Within GGA-PBEsol, rhombohedral GaInSc2O6 (No. 146) is found to have an electron effective mass of 0.39 m_e.
SiC3 (Imm2) (+1% uniaxial strain along [100]) was studied in PBE+D3(BJ), where its electron effective mass equals 0.41 m_e.
Within DFT-LDA, hexagonal MoSSe (No. 186) (uniaxial [1-100] strain of +1.6%) (remark: doubtful) is found to have an electron effective mass of 0.54 m_e.
Within PBE+D4, trigonal Zn2Cd3MgS6 (No. 156) is found to have an electron effective mass of 0.16 m_e.
Within r²SCAN, AuSbS2 (C2/c) (on the lattice of AgSbS2) is found to have an electron effective mass of 0.41 m_e.
Within DFT-LDA, tetragonal SnHfPb2O6 (No. 123) is found to have an electron effective mass of 0.27 m_e.
Within revTPSS, cubic perovskite yttrium monoaluminate is found to have an electron effective mass of 0.45 m_e.
orthorhombic GeSi3O8 (No. 65) (under biaxial strain of +1.6% in the (001) plane) was studied in GGA-PBE, where its electron effective mass equals 0.41 m_e.
Within GGA-PBE, rhombohedral LiHTaNbO6 (No. 146) is found to have an electron effective mass of 1.54 m_e.
tetragonal Ga2InB2N5 (No. 119) was studied in GGA-PBEsol, where its electron effective mass equals 0.28 m_e.
monoclinic GaIn2ScN4 (No. 8) (under biaxial strain of -1.5% in the (001) plane) was studied in DFT-LDA, where its electron effective mass equals 0.16 m_e.
orthorhombic B4PSb3 (No. 38) was studied in PBEsol+D3 (remark: doubtful), where its electron effective mass equals 0.33 m_e.
Within TPSS, pyrochlore cadmium pyroantimonate is found to have an electron effective mass of 0.20 m_e.
Within PBE+D3(BJ), monoclinic Sn2S3Se (No. 6) (under biaxial strain of +2% in the (100) plane) (remark: doubtful) is found to have an electron effective mass of 0.35 m_e.
rhombohedral phosphorus(III) iodide (No. 148) (pressure: 4 GPa) was studied in GLLB-SC, where its electron effective mass equals 0.39 m_e.
monoclinic WO3 (P21/c) (+2% biaxial strain in the (001) plane, other dimensions held) was studied in GGA-PBEsol (remark: doubtful), where its electron effective mass equals 0.36 m_e. Experimentally, unstrained WO3 (P21/c) has an electron mass of 0.9 m_e (298 K, approximate value).
Within revTPSS, cubic perovskite lead(II) titanate (remark: doubtful) is found to have an electron effective mass of 0.67 m_e.
monoclinic AlInCu2O4 (No. 12) (under biaxial strain of +1% in the (010) plane) was studied in GGA-PBEsol, where its electron effective mass equals 0.49 m_e.
Within GGA-PBEsol, Ba2LaNbO6 (C2/m) (-1.6% biaxial strain in the (010) plane) is found to have an electron effective mass of 0.78 m_e.
trigonal In6ZnGeN8 (No. 156) was studied in mBJ, where its electron effective mass equals 0.10 m_e.
Within GGA-PBEsol, orthorhombic Co2CaO4 (No. 62) (uniaxial [100] strain of -1%) is found to have an electron effective mass of 1.47 m_e.
Within GGA-PBEsol, rhombohedral Cu3NaO2 (No. 166) is found to have an electron effective mass of 3.25 m_e.
Within r2SCAN+rVV10+SOC, orthorhombic AlGa2N3 (No. 44) is found to have an electron effective mass of 0.23 m_e.
Within GGA-PBEsol, ZrSe2 (Pca21) is found to have an electron effective mass of 1.22 m_e.